formula & space group & functional & result \\
\hline
NiAg₃ & Pmmm, orthorhombic & PBEsol+DMFT & largest long-lived d-shell local moment in the paramagnetic state 0.430 Bohr magnetons; max. d-shell μ_inst 0.992 Bohr magnetons; mass enhancement factor 2.212 \\
Nb₂Si₃C₅ & P3m1, trigonal & PBEsol+DMFT & largest long-lived d-shell local moment in the paramagnetic state 0.117 Bohr magnetons; max. d-shell μ_inst 1.629 Bohr magnetons; mass enhancement factor 1.065 \\
CoSn₂ & Fm3̄m, cubic & PBEsol+DMFT & largest long-lived d-shell local moment in the paramagnetic state 0.122 Bohr magnetons; max. d-shell μ_inst 1.336 Bohr magnetons; mass enhancement factor 1.246 \\
WCoIrRh & I4̄m2, tetragonal & PBEsol+DMFT & largest long-lived d-shell local moment in the paramagnetic state 0.753 Bohr magnetons; max. d-shell μ_inst 1.607 Bohr magnetons; mass enhancement factor 1.760 \\
Ta₄WV & P4/mmm, tetragonal & PBEsol+DMFT & largest long-lived d-shell local moment in the paramagnetic state 0.500 Bohr magnetons; max. d-shell μ_inst 1.905 Bohr magnetons; mass enhancement factor 1.146 \\
SrTiO3 & R-3 & PBEsol+DMFT & largest long-lived d-shell local moment in the paramagnetic state 0.010 Bohr magnetons; max. d-shell μ_inst 1.165 Bohr magnetons \\
La₂PdZnO₆ & R3̄, rhombohedral & PBEsol+DMFT & largest long-lived d-shell local moment in the paramagnetic state 0.000 Bohr magnetons; max. d-shell μ_inst 1.107 Bohr magnetons \\
CaNi₂Ge₂ & I4/mmm, tetragonal & PBEsol+DMFT & largest long-lived d-shell local moment in the paramagnetic state 0.071 Bohr magnetons; max. d-shell μ_inst 0.978 Bohr magnetons; mass enhancement factor 1.219 \\